{"formula": "thermal ALD of TiSi2 on Si/Ti-terminated C54-TiSi2(131) (axes a < b < c) from Ti(CH3CH(CH3)O)4, then SiCl4, then H2", "case": "doses: 10 Pa for 2 s then 100 Pa for 10 s then 100 Pa for 10 s, with 5 s purges", "xc": "a mean-field microkinetic model on RPBE//rev-vdW-DF2 (worse than guessing on published processes)", "remark": "this model missed its lab check; growth from the precursor alone may be false; the model has no sink for the precursor's carbon, so any that stays limits growth; saturation is unsure, as dense layers rebuild the surface; no growth of TiSi2, with solid SiO2 favoured; that may be false, as this functional puts deposition too far uphill", "net Si gain per ALD cycle at a substrate temperature of 100 °C [atoms/nm²]": 0.00, "net Ti gain per ALD cycle at a substrate temperature of 100 °C [atoms/nm²]": 0.00}
{"formula": "thermal ALD of ZrSi2 on Si-terminated ZrSi2(021) (setting with c < a < b) by sequential exposure to ZrCl4 and then Si3H8", "case": "doses: 10 Pa for 2 s then 100 Pa for 10 s, with 5 s purges", "xc": "a mean-field microkinetic model on r2SCAN+rVV10//rev-vdW-DF2 (worse than guessing on published processes)", "remark": "this model missed its lab check; some by-products' volatility is assumed; no growth of ZrSi2; that may be false, as this functional puts deposition too far uphill", "net Si gain per ALD cycle at a substrate temperature of 100 °C [atoms/nm²]": 0.00, "net Zr gain per ALD cycle at a substrate temperature of 100 °C [atoms/nm²]": 0.00, "net Si gain per ALD cycle at a substrate temperature of 200 °C [atoms/nm²]": 0.00, "net Zr gain per ALD cycle at a substrate temperature of 200 °C [atoms/nm²]": 0.00, "net Si gain per ALD cycle at a substrate temperature of 300 °C [atoms/nm²]": 0.00, "net Zr gain per ALD cycle at a substrate temperature of 300 °C [atoms/nm²]": 0.00}